First-principles data

We ran r2SCAN+rVV10 on one NO molecule on free-standing 1L h-BN with a double-ring V10 pore, its 8 pore-edge atoms each carrying one H (at the permeation transition state, relaxed defect with two inequivalent sides, one labeled upper) and found that its height of its centre of mass above the sheet's mid-plane is 0.06 Å, its lateral distance of its centre of mass from the defect's centre is 0.22 Å, its acute angle between the line from the molecule's N to its O and the sheet's normal is 6 degrees, its Bader charge of the molecule is -0.03 e, its shortest distance from the molecule's O to the sheet's H is 2.26 Å and its shortest distance from the molecule's N to the sheet's H is 2.41 Å.